Simulation summary

Within r²SCAN, an In–Ga defect pair (In_Ga–Gaᵢ) in β-gallium sesquioxide (charge +1, on the Ga site with 6 O at 1.94 to 2.07 Å, atom: Ga with 4 O at 1.86 to 2.13 Å and 1 Ga at 2.26 Å, part of the defect) is found to have a ground-state partial charge on gallium from Bader analysis of 1.31 e.
Within rev-vdW-DF2//r2SCAN+rVV10, the reaction 1/2 F2(g) → F(surface) on initially bare Cu(111), after adsorbing 6.1 F per nm² (0.66 nm² cell) (remark: r2SCAN+rVV10 missed its lab check) is found to have a mean energy of reaction for building up this coverage from zero of -2.80 eV and an interval-averaged reaction energy (coverage from 4.6/nm² to the current coverage) of -2.81 eV.